First-principles data

## RbZnAs (rubidium zinc arsenide) (P4/nmm, tetragonal)
HSE06 results
computed band gap: 0.63 eV

## In2AlAs2Sb (I-4m2, tetragonal)
r2SCAN0 results
computed band gap: 1.59 eV

## TaNb3BC3 (Cm, monoclinic)
WC results
computed band gap: 0.00 eV

## RhPt2Sn intermetallic (P4/mmm, tetragonal)
HSEsol results
computed band gap: 0.00 eV